crystal  space group  case  method  remark  E_f [eV]
ordered Ga₀.₄Al₀.₆P  Cm  neutral Ga vacancy defect (site 1 of 2), 30-atom cell, from the pure elements  LDA  doubtful: it includes the strain energy of another functional's geometry  4.88
ScGa₂N₃  P3m1  neutral Ga vacancy defect (site 2 of 4), 48-atom cell, from the pure elements  LDA  -  7.66
ordered Zr₀.₅Ti₀.₅N  R3̄m  neutral N vacancy defect (next to 6 Ti), 32-atom cell, from the pure elements  revTPSS  doubtful: it includes the strain energy of another functional's geometry  2.70
HfZr2TiO8  I-4  neutral Hf-on-Zr antisite (8-fold site), 24-atom cell, from the pure elements  SevenNet-l3i5+D3(BJ) (machine-learned potential)  -  -0.57
ordered Si₀.₅Ge₂.₅N₄  Pm  neutral Ge vacancy defect (site 4 of 5), 42-atom cell, from the pure elements  vdW-DF-cx  doubtful: it includes the strain energy of another functional's geometry  8.44
Bi₂Sb₄Te₉  -  neutral Sb vacancy defect (site 1 of 4) in a sheet, 30-atom cell, from the pure elements  SevenNet-0 (machine-learned potential)  -  0.91
ZrGeTe4  Cmc21  neutral Zr vacancy, 36-atom cell, from the pure elements  GGA-PBE  -  4.58
SnSi2C3  P3m1  neutral C vacancy (site 4 of 6), 36-atom cell, from the pure elements  GGA-PBE  -  3.90